Crystal	Space group	System	Method	Remark	Result
alpha-CaF2	-	platinum diffusing interstitially, path: the lowest for long-range travel, charge 0	DFT (PBEsol)	not checked against measurements	migration energy ΔEm 0.74 eV
amorphous In-Ga-Zn-O (In:Ga:Zn = 2:3:1)	-	O atom (bonded to 1 In and 2 Ga at 1.82 to 2.27 Å), defect-free, quenched sample 6	r2SCAN meta-GGA	such values missed their lab check; a learned potential made the glass	¹⁷O quadrupolar coupling constant C_Q -4.24 MHz; EFG asymmetry parameter η 0.61
SiO2(101) (α-cristobalite, 4.9 single silanols/nm²)	-	band of the O-H stretch of weakly hydrogen-bonded OH bonded to Si (one mode per cell) at the reacting site before the step Ge-O-H* + Hf(NMe2)4 → Ge-O-Hf(NMe2)3* + HNMe2 (earlier: GeCl4 binds at O-H and loses Cl as HCl, then H2O replaces the grafted group's Cl with OH, releasing HCl (three times)), 1.6 nm² cell	rev-vdW-DF2	such values missed their lab check in r2SCAN+rVV10	harmonic vibrational wavenumber ν̃ 3617 cm^-1
amorphous In-Ga-Zn-O (In:Ga:Zn = 1:4:1)	-	Zn atom (bonded to 5 O; 3.92 Å from the defect) at an O vacancy holding two H (charge 0; as two H on metals; the missing O was bonded to 3 Ga and 1 Zn; nearest metals Ga at 1.7 Å, Ga at 2.0 Å, Ga at 2.4 Å, Zn at 2.7 Å and Ga at 3.5 Å)	HSE06 on r2SCAN geometries	such values missed their lab check; a learned potential made the glass; the sign means little, as η is near 1	⁶⁷Zn NQCC (C_Q) -16.9 MHz
the sixth transition state in the aqueous cleavage of the Si-O bond of SiF3-OAl(OH)3⁻ (a cluster model of a silicate of Al) by OH⁻	-	3 further explicit waters, etchant at 1 mol/L, associative path; at this point: Si-O breaks	ωB97M-V/SMD//B3LYP-D4	continuum solvation is poor at so high a charge	Wiberg index of the scissile Si–O bond to the leaving group 0.12; IAO-derived charge of the silicon center 1.97 e; IAO charge q(O) of the leaving atom -0.90 e
amorphous In-Ga-Zn-O (In:Ga:Zn = 1:3:6)	-	O atom (bonded to 2 Ga and 1 Zn; 3.29 Å from the defect) at interstitial H (charge -1; as H on metal; nearest metals Ga at 1.6 Å, Ga at 2.0 Å, Ga at 2.9 Å, In at 3.0 Å and Zn at 3.3 Å)	r2SCAN meta-GGA	such values missed their lab check; a learned potential made the glass; usually not the lowest form at this charge	¹⁷O quadrupolar coupling constant C_Q 5.55 MHz; EFG asymmetry parameter η 0.45
4H-SiC	P63mc	C on Si's site next to Cl on C's site, 4H polytype, charge 0, spin 1/2, on the hexagonal site of C and the quasi-cubic site of Si, about Cs symmetry, nucleus: Si with 4 C at 1.88 to 1.89 Å, 2.65 Å from the atom with the most spin	PBEsol on HSE06 geometries	the isotropic part lacks core polarization	Fermi-contact hyperfine coupling a for silicon-29 -24.5 MHz; ²⁹Si dipolar hyperfine coupling T (A∥ = a_iso + 2T) -1.32 MHz
monoclinic ZrO2	-	substitutional fluorine on the oxygen site adjacent to substitutional titanium on the zirconium site, charge 0, spin 1/2, on the O site with 3 Zr at a mean 2.09 Å, about C1 symmetry, nucleus: O with 1 Ti at 2.08 Å and 3 Zr at 2.14 to 2.24 Å, 2.08 Å from the atom with the most spin	r2SCAN on HSE06 geometries	-	net spin within the atom's Voronoi cell 0.020 electrons
a-Al2O3 (7.2 OH/nm²)	-	C atom (in C2H6In; bonded to 3 H and In; C-In 2.15 Å) of the adsorbed product of the step O-H* + InMe3 → O-InMe2* + CH4, coverage 0.90 per nm²	HSE06 ΔSCF on r2SCAN+rVV10 geometries	its lab check passed, but had no case like this; one small patch, and a learned potential made the glass; the surface is metastable, as it has a lower form; the product may have lower forms	C 1s BE (vs. E_vac of the adsorbate-free surface, one-point calibration to experiment) 289.57 eV
Zr diffusion along the Cu(111)/Si-terminated 3C-SiC(111) coincidence interface	-	matched at 13:9 surface cells, rotated by 13.9°, SiC strained by -1.4% and -1.4%	r2SCAN meta-GGA	this method missed its lab check; an idealized interface	substitutional Zr energy relative to the most stable Zr site there 0.00 eV
m-HfO2(001), bare and reconstructed, then with O replaced by 2 F at 11.4 per nm²	-	recoil ejection of HfF from the surface, kick along the outward normal to the group HfF as a whole with ligands that it shared with its neighbours, which has 2 Hf-O, 4 Hf-F and 1 F-Hf bonds to the surface and whose Hf lies 1.22 Å below the highest atom, 1.06 nm² cell at 0 K, one trajectory after a recoil of 20.23 eV, the departing fragment being the kicked atoms with any ligands that hung on them, less any that have broken away	r2SCAN molecular dynamics	may be off, as the trajectory didn't conserve energy well	greatest force pulling the departing fragment back 7.45 eV/Å; elevation gain of the outgoing fragment where the pull-back force peaks 0.58 Å
[Rh(NH3)4(H2O)2]³⁺(aq) + NH3(aq) ⇌ [Rh(NH3)5(H2O)]³⁺(aq) + H2O	-	-	LC-ωPBE-D3(BJ)/SMD//B3LYP-D4 with no outer waters	the same calculation in ωB97M-V/SMD missed its lab check; the method's mean absolute error on like measurements is 10.4 log units	log₁₀ K_bind (25 °C) 11.3
SiHCl3 + SiF4 → SiHCl2F + SiClF3 (gas-phase ligand exchange)	-	-	CCSD(T)//ωB97X-D3(BJ)	not checked against measurements	enthalpy barrier at 298 K with respect to the free reactants on the singlet potential energy surface 177.4 kJ mol⁻¹
gaseous In(OOH)Cl2	-	-	ωB97X-D3(BJ)	-	electric dipole moment 1.37 D
diamond-cubic Ge	-	substitutional arsenic adjacent to substitutional carbon, net spin 1 μB at charge 0 and 0 μB at charge -1	HSE06 hybrid DFT	the pair isn't bound at some charges; such barriers missed their lab check, and real ones can be far lower	activation barrier for capture of an electron at charge 0, Marcus model 0.01 eV; Marcus barrier for hole capture in charge state -1 0.43 eV
supported Sn_2 cluster on a single layer of MoTe2	-	lowest form found, unreacted with the surface	r2SCAN+rVV10	this method missed its lab check	per-atom dissociation energy of the supported cluster into isolated adatoms 0.79 eV; detachment energy of one atom to an isolated adatom 1.57 eV; Eb/n relative to isolated gas-phase atoms (positive = bound) 1.99 eV